Task: estimate the r²SCAN result for CuMg₂O₈V₂ (No. 14).
Answer: on-site magnetic moment m_Cu 0.66 Bohr magnetons

Q: What does r²SCAN give for K₂O₈P₂Pt (No. 147)?
A: The nearest-neighbour bond length d(P–O) is 1.52 Å, the nearest-neighbour bond length d(Pt–O) is 2.00 Å and the nearest-neighbour bond length d(K–O) is 2.68 Å.

Task: estimate the r²SCAN+rVV10 result for AgCl₅In (No. 15).
Answer: hole effective mass along b 6.1 m₀, hole effective mass along a direction 14° from [101̄] 18 m₀ and hole effective mass along a direction 7° from [101] 27 m₀

Q: What does r²SCAN shifted to the HSE06 gap give for Cu2Al2SeS3 (C2)?
A: The real part of the refractive index for E ∥ a at 589 nm is 2.52, the refractive index along the b axis at 589 nm is 2.54 and the refractive index n for 589 nm light polarised normal to (001) is 2.54.